First-principles data

| formula | system | method | remark | ionisation energy [eV] |
|---|---|---|---|---|
| MnTiCl6 | two-dimensional structure, biaxial in-plane strain ε = +1.2% | DFT (PBEsol) | - | 6.23 |
| MoTeSe | sheet | DFT (PBEsol) | doubtful | 4.88 |
| ScSbTe3 | two-dimensional structure | DFT (PBEsol) | - | 5.36 |
| InSbSTe2 | sheet | PW91 | doubtful | 5.86 |
| BiSb3Te6 | two-dimensional structure, biaxial in-plane strain ε = +1% | PBEsol+D3(BJ) | - | 5.10 |
| NiSnO2Cl2 | two-dimensional structure, uniaxial Δa/a_0 = +1.5% at fixed transverse dimensions, with a the shortest lattice vector | rSCAN | doubtful | 4.86 |
| GaSbSeTe2 | two-dimensional structure | r2SCAN meta-GGA | doubtful | 5.29 |
| Cu2WS4 (copper tungsten sulfide) | two-dimensional structure | rev-vdW-DF2 | - | 5.81 |
| ordered SnS1.5Se0.5 | two-dimensional structure | DFT (PBE) | doubtful | 6.10 |
| SnGeSeTe | sheet, +2% uniaxial strain along a shortest lattice vector | DFT-LDA | doubtful | 5.05 |
| GeTe (germanium(II) telluride) | two-dimensional structure, biaxial in-plane strain ε = -1% | DFT (PBEsol) | - | 3.91 |
| RbF (rubidium fluoride) | two-dimensional structure, lattice fixed to that of CsF | r2SCAN meta-GGA | - | 6.05 |
| ordered Mo0.5W0.5S2 | two-dimensional structure, +1.5% in-plane uniaxial strain perpendicular to the shortest lattice vector | DFT (PBE) | - | 5.81 |
| MoSSe | two-dimensional structure, uniaxially strained by +1.2% along a shortest lattice vector | DFT (PBE) | doubtful | 5.25 |
| Sb2Se2Te | sheet, +0.8% biaxial strain in its plane | DFT-LDA | doubtful | 5.65 |
| WSSe | two-dimensional structure, biaxial in-plane strain ε = +2.4% | r2SCAN meta-GGA | doubtful | 5.81 |